transition-state theory on HSE06-D3(BJ)//r2SCAN+rVV10 gives the reaction aniline → NHPh* + H* (by N-H scission, opening one of the surface's Si-N bonds) on β-Si3N4(0001) with 6.0 OH and 6.0 NH per nm² (1.50 nm² cell, gas at 10 Pa) (remark: r2SCAN+rVV10 missed its lab check on sticking probabilities; the product can fall back, so it assumes a further step that takes 1 s; the slab has a lower form; with estimated vibrations) a log10 of the net rate per site in s⁻¹ at 150 °C, ignoring competing reactions of -25.9, a log10 of the net rate per site in s⁻¹ at 250 °C, ignoring competing reactions of -23.6, a log10 of the net rate per site in s⁻¹ at 350 °C, ignoring competing reactions of -22.1 and a log10 of the net rate per site in s⁻¹ at 450 °C, ignoring competing reactions of -21.1.
transition-state theory on ωB97M-V//r2SCAN+rVV10 gives the reaction O-H* + HfI4 → O-HfI3* + HI at a full inhibitor layer of butylphosphonic acid (bound by BuPO3H2 + OH* → PC4H10O3* + H2O; 3.3 per nm²), less one molecule per cell, on amorphous HfO2 with 6.7 OH/nm² (1.19 nm² cell, gas at 10 Pa) (remark: not checked against measurements; from a constrained structure, not a true saddle; one patch of a glass that a learned potential made; the products lie above the transition state; with estimated vibrations) a log10 of the net rate per site in s⁻¹ at 150 °C, ignoring competing reactions of -0.5, a log10 of the net rate per site in s⁻¹ at 250 °C, ignoring competing reactions of 2.1 and a log10 of the net rate per site in s⁻¹ at 350 °C, ignoring competing reactions of 3.5.
transition-state theory on optB88-vdW//r2SCAN+rVV10 predicts that the reaction [C6H4N3]* + MoCl5 → Cl* + [C6H4N3]MoCl4 at a full inhibitor layer of benzotriazole (bound by benzotriazole + OH* → C6H4N3* + H2O; 3.6 per nm²) on amorphous Al2O3 with 7.2 OH/nm² (1.11 nm² cell, gas at 10 Pa) (remark: not checked against measurements; from a constrained structure, not a true saddle; one patch of a glass that a learned potential made; the slab has a lower form; with estimated vibrations) has a log10 of the net rate per site in s⁻¹ at 250 °C, ignoring competing reactions of -17.2, a log10 of the net rate per site in s⁻¹ at 400 °C, ignoring competing reactions of -13.9 and a log10 of the net rate per site in s⁻¹ at 550 °C, ignoring competing reactions of -11.8.
transition-state theory on HSE06-D3(BJ)//r2SCAN+rVV10 predicts that the reaction O-H* + HfCp(OMe)3 → O-Hf(OMe)3* + CpH (HfCp(OMe)3 = (cyclopentadienyl)trimethoxohafnium) on amorphous SiO2 with 4.1 OH per nm² (1.45 nm² cell, gas at 10 Pa) (remark: r2SCAN+rVV10 missed its lab check on sticking probabilities; one patch of a glass that a learned potential made; the adsorbed and transition states count from slightly different forms of the surface; the reference surface relaxed to a lower form; the slab has a lower form; with estimated vibrations) has a log10 of the net rate per site in s⁻¹ at 150 °C, ignoring competing reactions of -3.4, a log10 of the net rate per site in s⁻¹ at 250 °C, ignoring competing reactions of -3.7, a log10 of the net rate per site in s⁻¹ at 350 °C, ignoring competing reactions of -4.0 and a log10 of the net rate per site in s⁻¹ at 450 °C, ignoring competing reactions of -4.2.
transition-state theory on r2SCAN+rVV10 gives the reaction MoCl5 → MoCl4* + Cl* at a full inhibitor layer of acetic acid (bound by AcOH → C2H3O2* + ½ H2; 7.4 per nm²) on W(110) (clean surface) (1.48 nm² cell, gas at 10 Pa) (remark: not checked against measurements; each molecule is taken to wait as the bound ion; from a constrained structure, not a true saddle; the adsorbed precursor is ionized, so this holds only at about one per cell; the final products' energy is unknown; the inhibitors move aside, over an unknown barrier; with estimated vibrations) a log10 of the net rate per site in s⁻¹ at 250 °C, ignoring competing reactions of -25.6, a log10 of the net rate per site in s⁻¹ at 400 °C, ignoring competing reactions of -17.8 and a log10 of the net rate per site in s⁻¹ at 550 °C, ignoring competing reactions of -14.6.
transition-state theory on r2SCAN+rVV10 predicts that the reaction MoO2Cl2 → MoO2Cl* + Cl* at a full inhibitor layer of aniline (bound by aniline → C6H6N* + ½ H2; 2.6 per nm²), less one molecule per cell, on bare Mo(110) (1.54 nm² cell, gas at 10 Pa) (remark: not checked against measurements; the product can fall back, so it assumes a further step that takes 1 s; with estimated vibrations) has a log10 of the net rate per site in s⁻¹ at 250 °C, ignoring competing reactions of -0.4, a log10 of the net rate per site in s⁻¹ at 400 °C, ignoring competing reactions of -0.3 and a log10 of the net rate per site in s⁻¹ at 550 °C, ignoring competing reactions of -0.3.
transition-state theory on r2SCAN+rVV10 predicts that the reaction SnCl4 → SnCl3* + Cl* on clean Ge(100)-p(2×2) with buckled dimers (1.28 nm² cell, gas at 10 Pa) (remark: this method missed its lab check on sticking probabilities; a lower path may exist; an upper limit; no saddle was found; with estimated vibrations) has a log10 of the net rate per site in s⁻¹ at 150 °C, ignoring competing reactions of 4.2, a log10 of the net rate per site in s⁻¹ at 250 °C, ignoring competing reactions of 4.2, a log10 of the net rate per site in s⁻¹ at 350 °C, ignoring competing reactions of 4.1 and a log10 of the net rate per site in s⁻¹ at 450 °C, ignoring competing reactions of 4.1.
transition-state theory on rev-vdW-DF2//r2SCAN+rVV10 predicts that the reaction HfCp(NMe2)3 → Hf(C5H5)(NMe2)2* + NMe2* (HfCp(NMe2)3 = (cyclopentadienyl)tris(dimethylamido)hafnium) at a full inhibitor layer of benzotriazole (bound by benzotriazole → C6H4N3* + ½ H2; 4.7 per nm²), less one molecule per cell, on Cu(111) (clean surface) (1.48 nm² cell, gas at 10 Pa) (remark: not checked against measurements; a surface atom is drawn up, over an unknown barrier; from a constrained structure, not a true saddle; the final products' energy is unknown; the inhibitors move aside, over an unknown barrier; with estimated vibrations) has a log10 of the net rate per site in s⁻¹ at 150 °C, ignoring competing reactions of -33.6, a log10 of the net rate per site in s⁻¹ at 250 °C, ignoring competing reactions of -28.2 and a log10 of the net rate per site in s⁻¹ at 350 °C, ignoring competing reactions of -24.6.